Computed values

amorphous-phase InGaZnO4, O atom (bonded to 3 Ga; 2.63 Å from the defect) at an O vacancy holding one H (charge +1; as H on metal; the missing O was bonded to 1 Ga and 2 Zn; nearest metals Ga at 1.7 Å, Zn at 2.2 Å, Zn at 2.3 Å, Ga at 3.2 Å and Ga at 3.4 Å)
functional: r2SCAN
remark: not checked against measurements; a learned potential made the glass; without the cell's charged background, about 0.2 eV higher per unit of positive charge; with the core hole its sign may differ
initial-state O 1s core-level shift (CLS) from the mean O binding energy in the defect-free film: 0.26 eV
initial-state oxygen 1s core-electron binding energy minus that of the same atom without the defect: -0.04 eV